DFT results

* rhombohedral Au3Cu [No. 166], (11-20) surface plane, film 8.5 angstroms in thickness: BEEF-vdW average DOS within approximately ±0.2 eV of the Fermi level 0.320 states/eV per atom
* orthorhombic YRuSn2 [No. 63], (001) surface plane, film 3.7 angstroms in thickness: PBEsol average DOS within approximately ±0.2 eV of the Fermi level 1.141 states/eV per atom
* orthorhombic GeSi3C3Sn [No. 38], (010) surface plane, film 13.8 angstroms in thickness: r2SCAN (remark: doubtful) average DOS within approximately ±0.2 eV of the Fermi level 0.268 states/eV per atom
* orthorhombic ScAlGe [No. 63], (100) surface plane, film 9.8 angstroms in thickness: r2SCAN average DOS within approximately ±0.2 eV of the Fermi level 0.456 states/eV per atom
* TaW3 [Immm]: r2SCAN+rVV10+SOC average DOS within approximately ±0.2 eV of the Fermi level 0.331 states/eV per atom, average Fermi velocity 7.613 10⁵ m/s
* CaZnGa3 [I-4m2], (100) surface, 8.3 Å film: LDA average DOS within approximately ±0.2 eV of the Fermi level 0.400 states/eV per atom
* TaMoO4 [Cmmm], (100) surface, 6.9 Å film: HISS (remark: doubtful: the k-mesh, or the interpolation on it, may be too coarse) average DOS within approximately ±0.2 eV of the Fermi level 0.156 states/eV per atom
* La2Sc, slab model of the (110) surface, approximately 10 Å thick, with Y on the outermost La sites: HISS average DOS within approximately ±0.2 eV of the Fermi level 1.288 states/eV per atom
* Hf3Zr3GaSb2 [P-62m]: HSE06 average DOS within approximately ±0.2 eV of the Fermi level 0.275 states/eV per atom
* hexagonal BaAg2 [No. 191], (11-20) surface plane, film 12.0 angstroms in thickness: mBEEF average DOS within approximately ±0.2 eV of the Fermi level 0.360 states/eV per atom
* Ta2Nb5 [I4/mmm], (110) surface, 4.6 Å film: PBEsol average DOS within approximately ±0.2 eV of the Fermi level 1.411 states/eV per atom
* orthorhombic Sc6NiZn5 [No. 65], (010) surface plane, film 13.9 angstroms in thickness: r2SCAN+rVV10 average DOS within approximately ±0.2 eV of the Fermi level 0.645 states/eV per atom
* RhPt3 [P4/mmm], (110) surface, 7.8 Å film: TASK (remark: doubtful) average DOS within approximately ±0.2 eV of the Fermi level 1.652 states/eV per atom
* hexagonal Mg3La3Ir2Au [No. 189], (10-10) surface plane, film 19.6 angstroms in thickness: SOGGA average DOS within approximately ±0.2 eV of the Fermi level 0.649 states/eV per atom
* Mg2La3Pt2AuIn [Amm2], (010) surface, 13.2 Å film: r2SCAN+SOC average DOS within approximately ±0.2 eV of the Fermi level 0.764 states/eV per atom
* V-phase Sc2AlSi2, (100) surface plane, film 19.6 angstroms in thickness: BLYP average DOS within approximately ±0.2 eV of the Fermi level 0.465 states/eV per atom